{"compound": "NH2/NH-terminated a-Si3N4 (4.3 NH2 nm⁻², 4.3 NH nm⁻²)", "system": "C atom (in C11H20O2; bonded to 3 H and C; one of 6 alike) of reacted 2,2,6,6-tetramethyl-3,5-heptanedione (enol) (inserted into a surface Si-N bond), adsorbed at an areal density of 0.43/nm²", "method": "PBEsol ΔSCF on r²SCAN+rVV10 geometries", "remark": "its lab check passed, but had no case like this; one small patch, and a learned potential made the glass; the surface is metastable, as it has a lower form; other products may be lower", "core-level C 1s binding energy (from the vacuum level of the adsorbate-free surface, calibrated to one measured line) [eV]": 288.60}
{"compound": "amorphous indium-zinc oxide (5:1 In:Zn)", "system": "O atom (bonded to 2 In and 2 Zn at 1.97 to 2.34 Å), pristine, quenched model 4", "method": "HSE06 on r²SCAN geometries", "remark": "such values missed their lab check; a learned potential made the glass", "quadrupole coupling C_Q of ¹⁷O [MHz]": 2.50}
{"compound": "α-aluminium oxide", "space_group": "R-3c, no. 167", "system": "C replacing O (C_O), overall spin moment 0 μB when the defect charge is +2, 1 μB when it is +1", "method": "HISS", "remark": "it has rearranged away from the named sites; a lower electronic state was found; one charge is never the lowest (negative U); the carrier changes its orbital on the way; such barriers missed their lab check, and real ones can be far lower", "classical capture barrier from the configuration-coordinate curves (hole capture at charge +1) [eV]": 0.30}
{"compound": "the first transition state in the aqueous cleavage of the Sn-O bond of Sn(CH3)(OH)2-OSn(OH)2CH3 (a cluster model of a tin-oxo resist) by H3PO4", "system": "3 further explicit waters, etchant at 1 mol/L, a path on which the metal first binds the new group; at this point: Sn-O forms", "method": "ωB97M-V/SMD//B3LYP-D4", "Sn-O Wiberg bond order (bond to the leaving group)": 0.42, "intrinsic atomic orbital charge on the central Sn [e]": 1.84, "intrinsic atomic orbital charge on the leaving O [e]": -0.85, "Sn-O Wiberg bond order (forming bond)": 0.06}
{"compound": "amorphous indium-gallium oxide (1:1 In:Ga)", "system": "O atom (bonded to 3 In and 1 Ga; 2.79 Å from the defect) at interstitial H (charge -1; as a hydroxyl; nearest metals Ga at 2.4 Å, In at 2.5 Å, In at 2.6 Å, Ga at 3.1 Å and In at 3.2 Å)", "method": "DFT (r2SCAN)", "remark": "such values missed their lab check; a learned potential made the glass; metals trap two of the electrons, and in HSE06 such forms are almost never as stable as charge +1; includes a lasting rearrangement of the glass", "quadrupole coupling C_Q of ¹⁷O [MHz]": 2.51, "field-gradient asymmetry η": 0.33}
{"compound": "a-InGaZnO (In:Ga:Zn = 10:1:1)", "system": "O atom (bonded to 4 In; 2.98 Å from the defect) at an O vacancy with one H 2.1 Å away (charge -1; as H on metal; the missing O was bonded to 3 In and 1 Zn; the metals nearest to the vacant site are In at 1.6 Å, In at 1.8 Å, Zn at 2.4 Å, In at 2.8 Å and In at 3.5 Å)", "method": "DFT (r2SCAN)", "remark": "not checked against measurements; a learned potential made the glass; it may ionize in a larger cell; metals trap two of the electrons, and in HSE06 such forms are almost never as stable as charge +1; without the cell's charged background, about 0.2 eV higher per unit of positive charge; with the core hole its sign may differ", "initial-state O 1s binding-energy shift (relative to its element's mean in the defect-free film) [eV]": 0.15, "initial-state O 1s binding-energy shift (relative to the same atom without the defect) [eV]": 0.10}
{"compound": "ZrB2", "space_group": "P6/mmm", "system": "interstitial In", "method": "optB86b-vdW on r²SCAN geometries", "remark": "not checked against measurements; may not be converged with the cell's size; it pushes an atom of B off its site", "solution energy (against bulk In) [eV]": 11.31}
{"compound": "monoclinic HfO2", "space_group": "P21/c", "system": "Lu on Hf's site next to Nb on Hf's site, in its lowest form at each charge", "method": "DD-r²SCAN", "remark": "the supercell may bias an open shell's anisotropy; not checked against measurements", "lowest principal value of the elastic dipole (positive if it expands the crystal) (charge +1, Fermi level at the valence band top) [eV]": 0.0, "middle principal value of the elastic dipole (positive if it expands the crystal) (charge +1, Fermi level at the valence band top) [eV]": 2.0, "highest principal value of the elastic dipole (positive if it expands the crystal) (charge +1, Fermi level at the valence band top) [eV]": 4.1}
{"compound": "intermediate of the gas-phase ligand exchange Co(acac)2 + BCl3 → Co(acac)Cl + BCl2OC(CH3)(CHC(CH3)(O))", "system": "quartet, with both the old and the new bonds; acac: acetylacetonate", "method": "ωB97M-V//ωB97X-D3(BJ)", "remark": "not checked against measurements", "enthalpy at 298 K relative to the separated reactants [kJ/mol]": -91.9}
{"compound": "amorphous In-Ga-Zn oxide (In:Ga:Zn = 3:1:2)", "system": "O atom (bonded to 2 In and 1 Zn; 3.72 Å from the defect) at interstitial H (charge -1; as a hydroxyl; nearest metals In at 2.5 Å, In at 2.6 Å, Zn at 2.6 Å, Zn at 2.7 Å and Zn at 2.7 Å)", "method": "DFT (r2SCAN)", "remark": "such values missed their lab check; a learned potential made the glass; metals trap two of the electrons, and in HSE06 such forms are almost never as stable as charge +1; includes a lasting rearrangement of the glass", "quadrupole coupling C_Q of ¹⁷O [MHz]": 5.39, "field-gradient asymmetry η": 0.73}
{"compound": "gas-phase ligand-exchange reaction Ti(CH3)Cl3 + Zn(C2H5)2 → Ti(C2H5)Cl3 + Zn(C2H5)(CH3)", "method": "PBE0-D3(BJ)//ωB97X-D3(BJ)", "remark": "not checked against measurements", "reaction enthalpy at 298 K [kJ/mol]": -17.3}
{"compound": "zircon (ZrSiO4)", "system": "N–vacancy complex (N_O–V_O), charge +3, atom: O with 1 N at 1.56 Å, 1 Si at 1.72 Å and 1 Zr at 2.18 Å, 1.6 Å from the defect", "method": "HSE06 ΔSCF on r²SCAN geometries", "remark": "such values missed their lab check", "core-level O 1s binding-energy shift (relative to the perfect crystal) [eV]": 3.01}
{"compound": "AlP (F-43m) at a substitutional Ge doping level of 7.6×10²⁰ cm⁻³ (P-site dopant fraction x = 3.12%)", "system": "periodic array of neutral dopants, at the undoped r2SCAN lattice, a competing form, site symmetry 3m", "method": "DFT (r2SCAN)", "remark": "not checked against measurements", "energy relative to the preferred form with site symmetry -43m [eV]": -0.03, "mean nearest-neighbor distance of Ge [Å]": 2.462, "shortest nearest-neighbor distance of Ge [Å]": 2.423, "longest nearest-neighbor distance of Ge [Å]": 2.577, "displacement of Ge from the lattice site [Å]": 0.10, "magnetic moment per dopant [μB]": 1}
{"compound": "reaction Ru(cymene)(chd)* → Ru(cyclo[C(C(CH3)2)CHCHC(CH3)CHCH])(chd)* + H* on Ru(0001) precovered with 7.5 O per nm²", "system": "1.59 nm² cell, chd: 1,3-cyclohexadiene, cymene: p-cymene", "method": "harmonic transition-state theory on optB88-vdW//rev-vdW-DF2", "remark": "the same calculation in rev-vdW-DF2 missed its lab check on clean surfaces' barriers; includes a transfer of charge that depends on the cell, and is probably overstated; may be too fast, as any rise to the separated fragments isn't counted", "log10 of the forward rate constant in s⁻¹ (200 °C)": 6.5, "log10 of the forward rate constant in s⁻¹ (300 °C)": 7.6, "log10 of the forward rate constant in s⁻¹ (400 °C)": 8.4}
{"compound": "gas-phase dissociative ionization e⁻ + Mg(EtCp)F → Mg(EtCp) + F⁺ + 2 e⁻", "method": "r²SCAN-D4//ωB97X-D3(BJ)", "remark": "not checked against measurements", "thermochemical threshold energy at 0 K [eV]": 23.51}
{"compound": "CH3C(CH2)NCHCHNC(CH3)CH3(ads) → CH3C(CH3)NCHCHN(ads) + CH3CCH2(ads) on NiAl(100) with Al termination", "method": "rev-vdW-DF2", "remark": "the barrier may be too low, as DFT didn't follow the whole path", "C-N distance in the transition state (breaking bond) [Å]": 2.50, "magnitude of the transition state's imaginary frequency (rigid slab) [cm-1]": 167, "net Bader charge on the adsorbate in the transition state [e]": -3.93, "zero-point correction to the forward barrier [eV]": -0.10}
{"compound": "titanium disilicide", "space_group": "Cmcm, no. 63", "system": "P trapped at a vacancy of Ti", "method": "PBEsol on rescaled r²SCAN geometries", "remark": "not checked against measurements; the lowest interstitial has a host atom off its site, which may take a high barrier to reach; in the undisturbed crystal it would dissolve less, bind to vacancies more strongly and perhaps move faster", "log10 of the vacancies per host atom needed to trap half of the P (100 °C)": -41.1, "log10 of the vacancies per host atom needed to trap half of the P (400 °C)": -22.8, "log10 of the vacancies per host atom needed to trap half of the P (800 °C)": -14.3}
{"compound": "added sulfur atom in amorphous WSi2", "system": "average over simulation cells, without tunneling correction", "method": "PBEsol + harmonic transition-state theory on rescaled r²SCAN geometries and vibrations", "remark": "not checked against measurements; a most stable site has a host atom moved to another place, and a lower one may have been missed; for H in metallic glasses such barriers are mostly above the measured ones; a learned potential made the glass; may be off by several orders of magnitude", "log10 of the diffusivity in m²/s (25 °C)": -61.3, "log10 of the diffusivity in m²/s (100 °C)": -50.3, "log10 of the diffusivity in m²/s (400 °C)": -30.9}
{"compound": "(0001)-oriented wurtzite Al0.67Sc0.33N between short-circuited titanium-terminated TiN(111) electrodes", "system": "8 cation planes thick, ordered alloy with zigzag chains of the rarer cation, rock-salt TiN strained to fit the film, abrupt single-domain model, with W in place of the metal of the electrode's first plane at its top interface", "method": "RPBE on r²SCAN+rVV10 geometries", "remark": "not checked against measurements; the electrode is strained by up to 5.6%; an electrode reconstructed; such voltages were far off in lab checks, mostly with the wrong sign", "built-in voltage (top electron barrier minus bottom, at zero displacement field) [V]": -0.10}
{"compound": "Si–O bond cleavage at SiF2-O in the SiF2O(SiH2O) ring (a cluster model of strained SiO2) by H3PO4 in aqueous solution", "system": "3 added explicit waters, c(etchant) = 1 mol/L, associative path instead of the lowest path located", "method": "ωB97M-V/SMD//B3LYP-D4", "remark": "this method missed its lab check; rough, as a constrained structure stands in for a saddle", "Gibbs energy barrier at 25 °C (largest rise from the reactants or any minimum reached first) [kJ/mol]": 34.2}
{"compound": "cubic Y2O3", "space_group": "Ia-3", "system": "Al on Y's site next to F on O's site, charge -1, on the Y site with 6 O at 2.25 to 2.33 Å, atom: F with 3 Y at 2.26 to 2.38 Å and 2 O at 2.82 to 2.83 Å, part of the defect", "method": "DFT (r2SCAN)", "Bader charge of F (ground state) [e]": -0.85}
{"compound": "Ca/Ge co-substituted wurtzite GaN with cation-site fractions of 4.17% Ca and 4.17% Ge", "system": "fully relaxed, single Ga44Ca2Ge2N48 SQS, single domain", "method": "DFT (LDA)", "remark": "the same calculation in r2SCAN+rVV10 missed its lab check", "piezoelectric constant d33 [pm/V]": 3.2, "piezoelectric constant d31 [pm/V]": -1.7, "piezoelectric constant d15 [pm/V]": -3.8, "piezoelectric constant d33,f of a clamped film (along c) [pm/V]": 2.24}
{"compound": "(101)-oriented alpha-cristobalite SiO2 with a silanol number of 4.9 OH/nm2 (all single silanols)", "system": "reaction O-SiH3* + HCOOH → O-SiH2(O2CH)* + H2 (co-reactant's ligand exchange; following O-H* + SiH3(NiPr2) → O-SiH3* + HNiPr2; the grafted Si is bonded to one O of the surface), periodic cell with a 1.63 nm² cross section", "method": "HSE06-D3(BJ)//r²SCAN+rVV10 with a ωB97M-V cluster correction", "remark": "r2SCAN+rVV10 missed its lab check on barriers", "activation barrier (from the adsorbed state) [eV]": 1.47, "transition-state energy (relative to the separated reactants) [eV]": 0.72, "reverse barrier (from the adsorbed products) [eV]": 1.63}
{"compound": "elemental silicon", "space_group": "Fd-3m, no. 227", "system": "interstitial He at the 90° Shockley partial, Burgers vector 1/6⟨112⟩, line along ⟨110⟩, glide plane (111), core structure: glide set, with the single-period reconstruction, one defect per 15.4 Å of line", "method": "dielectric-dependent r²SCAN hybrid on r²SCAN geometries", "remark": "the same calculation in r2SCAN missed its lab check; the clean core has a lower form, which was corrected for", "binding energy to the dislocation (positive if they attract, charge 0) [eV]": 0.39}
{"compound": "the aqueous oxidation of the Ge-Ge bond of GeH(OH)2-GeH3 (a cluster model of germanium) by H2O2 with HCl", "system": "3 further explicit waters, etchant at 1 mol/L, its parts already together, multistep oxidation", "method": "PBE0-D3(BJ)/SMD//B3LYP-D4", "remark": "this method missed its lab check; the change with temperature is unreliable; B3LYP-D4 and ωB97M-V disagree, so the saddle may be misplaced; ωB97M-V's barriers for Ge and SiGe are far above those from measured etch rates", "log10 of the Eyring rate per bond in s⁻¹ (80 °C, 1 mol/L of preassociated etchant)": -5.9}
{"compound": "molybdenum monocarbide", "space_group": "P-6m2, no. 187", "system": "Y replacing Mo (Y_Mo)", "method": "optB86b-vdW on r²SCAN geometries", "remark": "not checked against measurements", "solution energy (against bulk Y and bulk Mo) [eV]": 3.25}
{"compound": "gas-phase addition Mo((CH3)3CN)2Cl2 + N2H4 → Mo((CH3)3CNH)((CH3)3CN)(NH2NH)Cl2", "method": "r²SCAN-D4//ωB97X-D3(BJ)", "remark": "not checked against measurements", "reaction enthalpy at 298 K [kJ/mol]": -68.3}
{"compound": "the gas-phase protolysis WOF4 + CH3CH(CH3)OH → WO(CH3CH(CH3)O)F3 + HF", "method": "ωB97M-V//ωB97X-D3(BJ)", "remark": "this method missed its lab check on transition metals' reaction enthalpies", "reaction enthalpy at 298 K [kJ/mol]": -1.7, "Gibbs energy of reaction at 100 °C and 1 bar [kJ/mol]": 8.8, "Gibbs energy of reaction at 200 °C and 1 bar [kJ/mol]": 12.3, "Gibbs energy of reaction at 300 °C and 1 bar [kJ/mol]": 15.9, "Gibbs energy of reaction at 400 °C and 1 bar [kJ/mol]": 19.4}
{"compound": "Ge(110), with one H on each top Ge atom", "system": "etch step (*Ge)(*GeH)2Ge• + FNO(g) → (*Ge)(*GeH)2GeF + NO(g) (the dangling bond taking F from FNO), 1.36 nm² cell", "method": "r²SCAN+rVV10", "change in the cell's outward dipole (after the step, with any gaseous product gone, from the surface before the step) [e Å]": -0.14}
{"compound": "hydroxylated anatase TiO2(001), with 4.7 terminal OH per nm²", "system": "band of the O-H stretch of OH bonded to Ti (one mode per cell), 1.3 nm² cell", "method": "rev-vdW-DF2", "remark": "the real surface's full reconstruction is left out", "mean length of the stretching bonds [Å]": 0.974}
{"compound": "cassiterite (tin(IV) oxide)", "system": "P replacing O (P_O), q = +3, P relaxed into a vacancy–P_i-like complex, phonon–electron scattering omitted, n_def = 1 × 10^20 cm^-3, directional avg.", "method": "r²SCAN + T-matrix and Boltzmann transport", "remark": "this method missed its lab check on dopants that give free carriers", "lattice thermal conductivity at 300 K (with only the defect's mass change) [W/(m K)]": 46.1}
{"compound": "a-InGaZnO (In:Ga:Zn = 2:1:1)", "system": "O atom (bonded to 3 In; 3.58 Å from the defect) at an O vacancy with one H 3.7 Å away (charge -1; as H on metal; the missing O was bonded to 1 In, 1 Ga and 1 Zn; the metals nearest to the vacant site are In at 2.2 Å, In at 2.6 Å, Ga at 3.3 Å, Zn at 3.6 Å and Ga at 3.8 Å)", "method": "HSE06 on r²SCAN geometries", "remark": "such values missed their lab check; a learned potential made the glass; it may ionize in a larger cell; metals trap two of the electrons, and in HSE06 such forms are almost never as stable as charge +1; includes a lasting rearrangement of the glass", "quadrupole coupling C_Q of ¹⁷O [MHz]": 6.16}